DFT results

1. formation of Ru(C2H5)I(CO)4 from Ru(CO)4 and CH3CH2I by gas-phase oxidative addition: r2SCAN-D4//ωB97X-D3(BJ) (remark: the same calculation in ωB97M-V missed its lab check on transition metals' reaction enthalpies) enthalpy change of the reaction at 298 K -145.1 kJ mol⁻¹
2. amorphous In-Ga-Zn oxide (In:Ga:Zn = 2:1:2), O atom (bonded to 2 In and 2 Zn; 3.14 Å from the defect) at an O vacancy (charge 0; the missing O was bonded to 2 In and 2 Zn; nearest metals In at 2.0 Å, In at 2.2 Å, Zn at 2.6 Å, Zn at 3.1 Å and In at 3.7 Å): r2SCAN (remark: such values missed their lab check; a learned potential made the glass; it may ionize in a larger cell) C_Q(¹⁷O) 2.19 MHz, ηQ 0.64
3. reaction Ru(chd)(CO)3* → Ru(CO)3* + chd* on Ru(10-11), chd: 1,3-cyclohexadiene: harmonic transition-state theory on optB88-vdW//rev-vdW-DF2 (remark: the same calculation in rev-vdW-DF2 missed its lab check on barriers; a ligand is bound by another atom than usual; the saddle has no imaginary mode on a rigid slab; the barrier may be too low, as DFT didn't follow the whole path; an earlier saddle may be higher) log10 of the backward rate constant in site⁻¹ s⁻¹ at 300 °C and unit coverages 8.0
4. bare a-InGaZnO4 surface, surface Zn atom (bonded to 3 O, and to Cl of the adsorbate; 2.7 Å below the adsorbate-free surface's top heavy atom) beside intact adsorbed BCl3, coverage 0.86 per nm²: PBEsol ΔSCF on r2SCAN+rVV10 geometries (remark: its lab check passed, but had no case like this; one small patch, and a learned potential made the glass; partly dissociated, with a bond stretched by over 18%; its calibration, in a metal, may not carry over; at best metastable, as a reacted form is lower) Zn 2p3/2 core-electron binding energy (CEBE) from the adsorbate-free substrate's vacuum level on a scale anchored to one measured line 1027.24 eV
5. gas-phase dissociative ionization e⁻ + n-C3F7OCH3 → CH3OCF2CFCF3⁺ (rearranged) + F + 2 e⁻, parent molecule: heptafluoropropyl methyl ether: PBE0-D3(BJ)//ωB97X-D3(BJ) thermochemical threshold at 0 K 12.45 eV
6. aqueous cleavage of the Si-N bond of Si(NH2)2F-NHSiH3 (a cluster model of silicon nitride) by water (helped by NH4⁺), 3 further explicit waters, etchant at 1 mol/L, associative path: r2SCAN-D4/SMD//B3LYP-D4 (remark: this method missed its lab check; the change with temperature is unreliable; ωB97M-V's Si-N barriers are far below those from measured etch rates) log10 of the Eyring rate constant per bond (s⁻¹) at 80 °C and 1 M etchant 5.4
7. gas-phase reaction InMe2(nBu) → InHMe2 + C4H8, C4H8: 1-butene: transition-state theory on r2SCAN-D4//PBE0-D3(BJ) (remark: not checked against measurements) log10 of the high-pressure-limit unimolecular rate constant k∞ in s⁻¹ at 200 °C -1.7, log10 of the high-pressure-limit unimolecular rate constant k∞ in s⁻¹ at 300 °C 0.8, log10 of the high-pressure-limit unimolecular rate constant k∞ in s⁻¹ at 400 °C 2.6
8. the gas-phase dissociative electron attachment e⁻ + HfCpCl3 → HfCl3⁻ + Cp: PBE0-D3(BJ)//ωB97X-D3(BJ) (remark: not checked against measurements) thermochemical threshold at 0 K 3.24 eV
9. CH3O adsorbed on Al/Co-terminated CoAl(110), 0.91 nm² cell: rev-vdW-DF2 (remark: not checked against measurements; the surface itself rearranges; at best metastable in rev-vdW-DF2) Ē_f per adsorbate (θ = 13.2 nm⁻², zero of energy: CH4(g), H2O(g), H2(g)) 0.92 eV
10. amorphous Si3N4 with 4.3 NH2 and 4.3 NH per nm², reaction [C11H19O2]* + Ru(EtCp)2 → EtCp* + [C11H19O2]Ru(EtCp) (Ru(EtCp)2 = bis(ethylcyclopentadienyl)ruthenium) at a full inhibitor layer of 2,2,6,6-tetramethyl-3,5-heptanedione (enol) (bound by Hthd + NH2* → C11H19O2* + NH3; 1.7 per nm²), less one molecule per cell,, 1.16 nm² cell, gas at 10 Pa: transition-state theory on r2SCAN+rVV10 (remark: not checked against measurements; crowded by its periodic images; from a constrained structure, not a true saddle; its edge-sharing tetrahedra may be unusually reactive; one patch of a glass that a learned potential made; the final products' energy is unknown; the reference layer relaxed to a lower form; the slab has a lower form; with estimated vibrations) common logarithm of the net per-site reaction rate in s⁻¹ at 150 °C, competition from other reactions ignored -78.9, common logarithm of the net per-site reaction rate in s⁻¹ at 250 °C, competition from other reactions ignored -64.1, common logarithm of the net per-site reaction rate in s⁻¹ at 350 °C, competition from other reactions ignored -54.0
11. gas-phase dissociation TaCl4(OiPr)⁻ → TaCl3(OiPr) + Cl⁻: ωB97M-V//ωB97X-D3(BJ) (remark: not checked against measurements) energy of dissociation at 0 K 2.49 eV
12. wurtzite Al0.67Sc0.33N with La on 12.5% of the cation sites, stress-free, one quasi-random Al26Sc16La6N48 cell, single domain: r2SCAN (remark: the same calculation in r2SCAN+rVV10 missed its lab check) piezoelectric coefficient d33 18.9 pm/V, piezoelectric coefficient d31 -7.9 pm/V, piezoelectric coefficient d15 -5.0 pm/V, thin-film piezoelectric coefficient d33,f along c, substrate-clamped 10.22 pm/V
13. an isolated pair of neutral Pt and Pb atoms, lowest electronic state found, relative to the separate atoms: scalar-relativistic r2SCAN (remark: not checked against measurements; lacks spin-orbit coupling, which matters here) E_int at R = 2 Å -0.708 eV, E_int at R = 2.2 Å -3.505 eV
14. AlH(CH3) adsorbed on Al-terminated θ-CuAl2(001) precovered with 15.7 Al per nm², 1.46 nm² cell: RPBE//rev-vdW-DF2 (remark: the same calculation in rev-vdW-DF2 missed its lab check on clean surfaces) ΔE_form with Al(s) and CH4(g) as reference states 0.47 eV, adsorption energy relative to that on the clean surface (positive = destabilized) 0.24 eV
15. phosphosilicate glass (PSG) with P:Si = 1:8 (Si32P4O74 model), reaction P=O + NH3 → P(NH2)-OH of one molecule with one P=O bond, at one 1.45 Å bond picked for a low transition state and for a low product, with the attacked P bonded to 4 O, and the double bond's O to 1 P: r2SCAN+rVV10 (remark: this method missed its lab check on reaction energies; the glass is a bond-switching model) Gibbs free energy of reaction at 25 °C with each gas at 1 bar 0.56 eV, Gibbs free energy of reaction at 400 °C with each gas at 1 bar 1.19 eV, Gibbs free energy of reaction at 900 °C with each gas at 1 bar 1.99 eV
16. isolated neutral Na–Co atom pair, lowest electronic state found, relative to the separate atoms: scalar-relativistic r2SCAN (remark: not checked against measurements; r2SCAN's free Co atom has a configuration that isn't the lowest in CCSD(T)) E_int at R = 1.4 Å 7.426 eV, E_int at R = 1.5 Å 4.629 eV, E_int at R = 1.6 Å 2.805 eV, E_int at R = 1.8 Å 0.692 eV, E_int at R = 2 Å -0.399 eV, E_int at R = 2.2 Å -0.964 eV
17. otherwise clean Si(001)-2×1, reaction H* + H* → H2(g) (recombinative desorption) at neighbouring atoms of two dimers in one row (Ge-H and Ge-H), 2.36 nm² cell: r2SCAN+rVV10 transition-state interatomic distance of the H–H bond made in the reaction 0.92 Å, transition-state interatomic distance of the Ge–H bond broken in the reaction, smaller of two values 1.95 Å, transition-state interatomic distance of the Ge–H bond broken in the reaction, larger of two values 1.95 Å, lower bound on the size of the imaginary frequency along the reaction coordinate at the TS 188 1/cm
18. m-ZrO2(-111) (clean), reaction HfCl4 → HfCl3* + Cl* (dissociative adsorption), 1.33 nm² cell: ωB97M-V//r2SCAN+rVV10 (remark: r2SCAN+rVV10 missed its lab check on barriers; a lower path may exist) surface reaction barrier from the adsorbed reactant, E_act 0.87 eV, transition-state energy relative to the separated reactants -2.82 eV, reverse barrier 0.42 eV
19. the fourth transition state in the aqueous cleavage of the Si-O bond of SiF3-OSi(NH2)3 (a cluster model of silicon oxynitride) by HF2⁻, 3 further explicit waters, etchant at 1 mol/L, associative path; at this point: Si-O breaks: B3LYP-D4/C-PCM Si–O distance to the leaving group 1.669 Å, magnitude of the imaginary frequency ν‡ 86 1/cm
20. decomposition of N2* to 2 N* on Si-terminated NiSi2(111): rev-vdW-DF2 (remark: the surface itself rearranges; a much lower path may exist) dTS(N–N) of the breaking bond 1.95 Å, magnitude of the imaginary vibrational wavenumber at the saddle point, slab kept rigid 466 1/cm, net atomic Bader charges summed over the adsorbate in the transition state -2.94 e, ZPE correction to the forward barrier -0.02 eV
21. the gas-phase dissociative electron attachment e⁻ + CF3C≡CF → CF3⁻ + C2F, parent molecule: tetrafluoropropyne: ωB97M-V//ωB97X-D3(BJ) (remark: not checked against measurements) thermochemical threshold at 0 K 3.53 eV
22. Mn at the Σ11 (113)[1-10] symmetric tilt grain boundary in bcc Mo, substituting for Mo 1.1 Å from the boundary plane, one solute atom per 0.99 nm²: r2SCAN (remark: this method missed its lab check) segregation energy from substitutional solution in bulk molybdenum (negative when the solute is bound) -0.27 eV
23. amorphous In-Ga mixed oxide with a molar In-to-Ga ratio of 1:5, O atom (bonded to 3 Ga; 2.65 Å from the defect) at interstitial H (charge -1; as H on metal; nearest metals Ga at 1.5 Å, Ga at 2.8 Å, Ga at 3.1 Å, Ga at 3.3 Å and In at 3.4 Å): r2SCAN (remark: such values missed their lab check; a learned potential made the glass; usually not the lowest form at this charge) C_Q(¹⁷O) 5.56 MHz, ηQ 0.15
24. gaseous GeH3(OSiMe3): PBE0-D3(BJ) total dipole moment 0.77 D, energy of the highest occupied molecular orbital -7.85 eV, calculated E_gap (HOMO-LUMO) 7.54 eV, vibrational zero-point energy 363.8 kJ mol⁻¹, standard molar entropy at 298 K 442 J/(mol K), strongest infrared absorption peak, harmonic wavenumber 846 1/cm
25. monoclinic hafnium oxide, tantalum interstitial, net spin 1 μB at charge +2 and 0 μB at charge +1: HSE06 (remark: the host also self-traps holes; such values missed their lab check) PL FWHM (0 K, hole capture, initial charge +1) 0.45 eV
26. gas-phase reaction Ru(C2H5)Cp(CO) + SiH3OH → RuH(OSiH3)(C2H5)Cp(CO), second reactant: a molecular model of a lone silanol, in its smallest model; surface modeled: silica: r2SCAN-D4//ωB97X-D3(BJ) (remark: not checked against measurements) H(TS) − H(separated reactants) at 298 K on the singlet (S = 0) surface 55.6 kJ mol⁻¹
27. α-Al2O3 in R-3c, Se on O's site: r2SCAN (remark: this charge state isn't settled) Q_Bader(Se), q = +6 1.90 e, Q_Bader(Se), q = +5 1.48 e, Q_Bader(Se), q = +4 0.89 e, Q_Bader(Se), q = +1 -1.03 e, Q_Bader(Se), q = 0 -1.60 e
28. monoclinic Hf0.5Zr0.5O2 (P21/c) alloyed with Ga and V at 9.38% and 9.38% of the metal sites, respectively, stress-free, one quasi-random Hf13Zr13Ga3V3O64 cell: HSE06 (remark: not checked against measurements) one third of the trace of the optical dielectric tensor 4.52
29. Ga in place of one Si atom in the top plane of the Co/Si-terminated CoSi(100) surface: RPBE on rescaled rev-vdW-DF2 geometries (remark: the same calculation in rev-vdW-DF2 missed its lab check on pure metals; the clean slab may be magnetic) substitutional incorporation energy (Ga source: gaseous GaH3 minus 3/2 H2, Si sink: crystalline Si) -0.83 eV
30. SiI3CH2CHCH2* decomposition to CH2CHCH2* + SiI3* on an Si-terminated PtSi(011) slab with axes labelled so that b < a < c: RPBE//rev-vdW-DF2 (remark: a much lower path may exist; only an estimate, as no saddle converged) reaction barrier measured from the adsorbed reactant 1.37 eV, transition-state level on the energy profile, with the gas-phase reactant as zero 0.80 eV
31. gas-phase dissociative ionization e⁻ + Ta(NMe2)5 → Ta(NMe2)4⁺ + NMe2 + 2 e⁻: B2GP-PLYP-D3(BJ)//ωB97X-D3(BJ) (remark: not checked against measurements) thermochemical threshold at 0 K 7.19 eV
32. OH/Ir(211): r2SCAN+rVV10//rev-vdW-DF2 (remark: the same calculation in rev-vdW-DF2 missed its lab check) formation energy with H2O(g) and H2(g) as reference states -0.83 eV